First-principles data

At the r²SCAN+rVV10 level, a gain peak (mostly the umbrella of CH3 bonded to Si) in the infrared difference spectrum (after less before, reacting groups only, field normal to the surface, 20 cm-1 line width) of the step O-H* + SiMe3(NMe2) → O-SiMe3* + HNMe2 on Ge(100)-(2×1), with one OH and one H on each dimer, and every OH on the same side of the row (1.3 nm² cell) (remark: not checked against measurements; the product may have lower forms) shows an IR band strength gained per cell, quoted for a single line with the same peak height of 18 km/mol.
According to r²SCAN+rVV10, a gain peak (mostly the scissor of BH2 bonded to Si) in the infrared difference spectrum (after less before, reacting groups only, field normal to the surface, 20 cm-1 line width) of the step BH3(g) → BH2* + H* (at an adatom and the nearest rest atom (bare Si and bare Si)) on clean, adatom-reconstructed silicon(111)-2×2 surface (1.5 nm² supercell) (remark: not checked against measurements; the product may have lower forms) has an IR band strength gained per cell, quoted for a single line with the same peak height of 5.3 km/mol.
At the r²SCAN+rVV10 level, a gain peak (mostly the O-H stretch of hydrogen-bonded OH bonded to Si; the lower in wavenumber of 2 such) in the infrared difference spectrum (after less before, reacting groups only, field normal to the surface, 20 cm-1 line width) of the step O-H* + SiMe3(OEt) → O-SiMe2(OEt)* + CH4 on amorphous SiO2 slab bearing 4.1 OH per square nanometer of surface (1.5 nm² supercell) (remark: not checked against measurements; one small patch, and a learned potential made the glass; the product may have lower forms) shows an IR band strength gained per cell, quoted for a single line with the same peak height of 78 km/mol.
At the r²SCAN+rVV10 level, a gain peak (mostly the umbrella of CH3 bonded to C; the 3rd highest in wavenumber of 3 such) in the infrared difference spectrum (after less before, reacting groups only, field normal to the surface, 20 cm-1 line width) of the step ZnEt2 → ZnEt* + Et* on bare Mo(110) (1.1 nm² cell) (remark: not checked against measurements; the product may have lower forms) shows an IR band strength gained per cell, quoted for a single line with the same peak height of 4.2 km/mol.
At the r²SCAN+rVV10 level, a gain peak (mostly the umbrella of CH3 bonded to Al) in the infrared difference spectrum (after less before, reacting groups only, field normal to the surface, 20 cm-1 line width) of the step AlMe3 → AlMe2* + Me* on pristine Rh(111) slab (1.0 nm² supercell) (remark: not checked against measurements; the product may have lower forms) shows an IR band strength gained per cell, quoted for a single line with the same peak height of 9.4 km/mol.